Al2CuPt3 (space group P3m1), on the lattice of Ni3CuAl2
functional: MACE-MPA-0 (machine-learned potential)
polycrystalline shear modulus in the Voigt-Reuss-Hill approximation: 132.9 GPa
VRH-averaged elastic modulus E: 363.6 GPa
elastic stiffness constant C11: 670.2 GPa
elastic stiffness constant C12: 364.6 GPa
elastic stiffness constant C13: 338.3 GPa
elastic stiffness constant C33: 714.4 GPa

Co3RuMo2 (space group R-3m)
functional: r²SCAN
remark: doubtful: the cells may be in different spin or electronic states, so their differences needn't come from the stated change
reflectivity R(λ = 589 nm): 65.23 %
n(589 nm): 3.530
extinction coefficient at 589 nm: 4.482

ordered CdSe0.25Te0.25S0.5 (space group Amm2), +1.6% biaxial strain in the (100) plane, other dimensions held
functional: Stillinger-Weber (force field)
energy difference ΔE with respect to the unstrained lattice: 5.554 meV atom⁻¹
average in-plane normal stress (+ tensile, − compressive): 1.967 GPa

CuAu-ordered GaP0.5As0.5
functional: WC
mean atomic volume: 21.8 Å3/atom

KIn2TiCl6 (space group R3)
functional: PET-OMat-S (machine-learned potential)
mean atomic volume: 31.4 Å3/atom

NbTl2CsTe4 (space group I-42m)
functional: PET-OMAD-S (machine-learned potential)
elastic stiffness constant C44: 3.78 GPa
ν (Hill average): 0.360
longitudinal sound velocity vl (polycrystalline): 1.878 km s⁻¹
aggregate shear-wave velocity VS: 0.879 km s⁻¹
θD from elastic constants: 87.73 K

Al2CoIr2ReTi2 (space group P-4m2)
functional: MACE-MPA-0 (machine-learned potential)
bulk modulus K: 244 GPa

ordered Si0.5Sn0.5 (space group F-43m)
functional: HSE
threshold energy for strong absorption (10 per micrometer): 2.078 eV
reflectivity R(λ = 589 nm): 44.54 %
n(589 nm): 4.953
extinction coefficient at 589 nm: 0.534
n(193 nm): 0.823
extinction coefficient at 193 nm: 2.585

Na3Sr3Sb2Bi (space group P-62m)
functional: HSE
heat of formation: -0.92 eV/atom

Sn3Si (space group Imm2), at 0.5 GPa
functional: SevenNet-l3i5+D3(BJ) (machine-learned potential)
mean atomic volume: 30.3 Å3/atom

CuNi3Co3 (space group Cm)
functional: HSE12s
density of states N(E) averaged over approximately EF ± 0.2 eV: 0.349 states/eV per atom
spin polarization around the Fermi energy: -43.12 %
maximum atom-resolved spin moment: 2.324 Bohr magnetons

GaB4Sb3P2 (space group R3m)
functional: HSE
density of states N(E) averaged over approximately EF ± 0.2 eV: 0.166 states/eV per atom